crystal & symmetry & system & method & remark & result \\
\hline
reactant complex of the gas-phase reaction HfCpCl3 + SiF(OH)(OSiH3)2 → Hf(OSiF(OSiH3)2)Cl3 + CpH & - & singlet; second reactant: a molecular model of a silanol beside a fluoride; surface modeled: silica & ωB97X-D3(BJ) & - & scissile Hf–C bond distance 2.46 Å; Mayer bond order of the Hf–C bond broken in the reaction 1.93; scissile H–O bond distance 0.97 Å; Mayer bond order of the H–O bond broken in the reaction 0.86; Hf–O distance (bond formed in the reaction) 2.31 Å; Mayer bond order (MBO) of the Hf–O bond created during the reaction 0.35 \\
ruthenium (0001) surface with adsorbed SiH3 & - & 1.02 nm² cell & RPBE//rev-vdW-DF2 & a forced packing, past saturation & mean formation energy per adsorbate at 7.9 per nm², against SiH4(g) and H2(g) -0.94 eV \\
•Si≡O3 defect near the interface of SiO2 on Si-strained Si0.75Ge0.25(110) & - & 4.3 Å into the amorphous SiO2 from interface 2, total charge 0, reaction: Si• + H2 → Si-H + H & DFT-r2SCAN & one path at one site in one model; the same calculation in HSE06 missed its lab check & apparent reaction barrier measured from the isolated neutral dangling bond and gaseous H2 0.53 eV; reaction energy from isolated reactants to isolated products 0.42 eV \\
TiO2 (rutile phase, 8-f.u. supercell, 4 Ti replaced with Te) & - & one quasi-random cell, stress-free, space group P1, the ideal rutile cell's axes a ≤ b & r²SCAN+rVV10 & not checked against measurements; functionals give different forms of the rutile cell & lattice parameter a 4.739 Å; b-axis length 4.839 Å; cell parameter along the c axis 3.308 Å; V/f.u. 37.84 Å^3; largest departure of a unit-cell angle from 90° 3.5 degrees \\
gaseous TiCl3(OPh) & - & name: trichloro(phenoxo)titanium & ωB97M-V without VV10//ωB97X-D3(BJ) & not checked against measurements & static isotropic electronic polarizability α_iso 24.0 Å^3 \\
displacement of 3 H2O from [Pb(H2O)6]²⁺(aq) by C2H4NO2⁻(aq) to form [Pb(C2H4NO2)(H2O)3]⁺(aq) & - & ligand, in any protonation state: glycinate & r²SCAN-D4/SMD//B3LYP-D4 with no outer waters & the same calculation in ωB97M-V/SMD missed its lab check; the method's mean absolute error on like measurements is 8.8 log units & log K for binding at 25 °C 12.2 \\
amorphous oxide with a metal composition of In:Ga:Zn = 1:2:1 & - & O atom (bonded to 1 In and 2 Ga at 1.80 to 2.09 Å), defect-free, quenched sample 4 & r²SCAN with semicore states & such values missed their lab check; a learned potential made the glass & C_Q (e²qQ/h) of ¹⁷O 6.67 MHz \\
D019 MoIr3 & - & r2SCAN structure & r²SCAN+SOC + Boltzmann transport with a constant mean free path & not checked against measurements & transverse orbital magnetoresistance Δρ/ρ at Bλ = 100 T nm (averaged over three axes) 1.5 %; transverse orbital magnetoresistance Δρ/ρ at Bλ = 1000 T nm (averaged over three axes) 40 %; orbital magnetoresistance with field parallel to current (average of three axes, B times mean free path = 100 T nm) 0.19 %; orbital magnetoresistance with field parallel to current (average of three axes, B times mean free path = 1000 T nm) 4.6 % \\
SrTiO3 (perovskite, 8 f.u. cell, 4 Ca in place of Sr) & - & one quasi-random cell, (111) film at 0% biaxial strain, space group P1 & r²SCAN+rVV10 & not checked against measurements & mean strontium–ligand distance 2.678 Å; shortest Sr bond length 2.460 Å; effective coordination number (ECN) of strontium 10.3; largest Sr displacement magnitude u_max from ideal positions 0.15 Å; mean calcium–ligand distance 2.512 Å; shortest Ca bond length 2.367 Å \\
cubic STO & Pm-3m, cubic & Ru-for-Ti substitution (Ru(Ti)), with the pure elements as reservoirs & r²SCAN with HSE06 band edges & not checked against measurements & E_form (EF at midgap) 6.43 eV; defect charge state q (EF at midgap) 1 e \\
cyclo[C(CH3)CH2CH2CH2CH] adsorbed on Ir(211) & - & - & RPBE//rev-vdW-DF2 & the same calculation in rev-vdW-DF2 missed its lab check & E_ads (negative if bound) -0.86 eV; E_f (vs. CH4(g), H2(g)) 5.12 eV \\
gas-phase dissociative electron attachment e⁻ + Se(NEtMe)(OH) → Se(NEtMe)⁻ + OH & - & - & CCSD(T)//ωB97X-D3(BJ) & not checked against measurements & thermochemical threshold Eth(0 K) 1.10 eV \\